When Cs₂HF (space group P4/mmm) is calculated with r2SCAN+rVV10, the E_form is -1.58 eV per atom.
When RbHClF (space group Ima2) is calculated with r2SCAN, the E_form is -1.94 eV per atom.
When ZrSr₂O₄ (space group Pbca) is calculated with r2SCAN, the E_form is -3.40 eV per atom.
When D88 Zr₅Si₃ is calculated with r2SCAN, the E_form is -0.87 eV per atom. In the lab, Zr5Si3 (P63/mcm) shows a formation enthalpy of -613 kJ/mol.
We ran r2SCAN+rVV10 on SnRb₂Br₄ (space group Cmce) and found that its E_form is -1.48 eV per atom.
We ran r2SCAN on Sr2ReO3N (space group Immm) and found that its E_form is -2.16 eV per atom.
We ran r2SCAN+rVV10 on Cs3VO4 (space group Imm2) and found that its E_form is -2.38 eV per atom.
When anhydrous lithium hydroxide (space group P4/nmm) is calculated with r2SCAN+rVV10, the E_form is -1.66 eV per atom. In experiments on LiOH (P4/nmm), the formation enthalpy is -487.5 kJ/mol (298 K, reaction-solution calorimetry).
We ran PBEsol on RbBi2F7 (space group Pmmn) and found that its E_form is -2.52 eV per atom.
When NaPOS₂ (space group P2₁) is calculated with r2SCAN+rVV10, the E_form is -1.23 eV per atom.
We ran r2SCAN on lithium tetrathiophosphate (space group Cm) and found that its E_form is -1.05 eV per atom.
We ran r2SCAN on Al₄Sc₅Ca (space group P4/mmm) and found that its E_form is -0.33 eV per atom.
When CuHoAsF (space group P4/nmm) is calculated with r2SCAN, the E_form is -2.07 eV per atom.
When Sc2H3Cl2 (space group R-3m) is calculated with r2SCAN+rVV10, the E_form is -1.32 eV per atom.
When RaPd2As (space group P4/nmm) is calculated with r2SCAN, the E_form is -0.74 eV per atom.
When half-Heusler yttrium platinum antimonide is calculated with r2SCAN, the E_form is -1.36 eV per atom.
When Ga₉Co₂Ca (space group P6/mmm) is calculated with r2SCAN, the E_form is -0.28 eV per atom.
We ran r2SCAN on calcite-type scandium orthoborate and found that its E_form is -3.27 eV per atom.
When CoSbTe (space group P2₁/c) is calculated with r2SCAN, the E_form is -0.18 eV per atom.
We ran r2SCAN on NaI2O4F3 (space group C2/m) and found that its E_form is -1.12 eV per atom.
When Ge₂TeI₂ (space group R-3m) is calculated with optB86b-vdW, the E_form is -0.23 eV per atom.
We ran r2SCAN+rVV10 on GaGeSe (space group R-3m) and found that its E_form is -0.44 eV per atom.
When calcite-type indium(III) borate (space group R-3c) is calculated with B3LYP, the E_form is -2.23 eV per atom.
When TiZr₃ScSi₃ (space group P-31m) is calculated with r2SCAN, the E_form is -0.85 eV per atom.
We ran r2SCAN on Yb3InN (space group Pm-3m) and found that its E_form is -1.00 eV per atom.
We ran r2SCAN+rVV10 on CsBiCdCl6 (space group P312) and found that its E_form is -1.56 eV per atom.
When TiZrBa₂O₆ (space group Fm-3m) is calculated with HSE06, the E_form is -3.32 eV per atom.
We ran r2SCAN on TlAu₂Pa (space group Fm-3m) and found that its E_form is -0.30 eV per atom.
When IrTl₂LiCl₆ (space group P-3m1) is calculated with r2SCAN+rVV10, the E_form is -1.25 eV per atom.
When Ir₂PtMgO₆ (space group Cmmm) is calculated with r2SCAN, the E_form is -1.18 eV per atom.
We ran r2SCAN on Ba2HgSbO6 (space group R-3) and found that its E_form is -1.89 eV per atom.
When LaAgNb4O12 (space group P2) is calculated with PBEsol, the E_form is -2.65 eV per atom.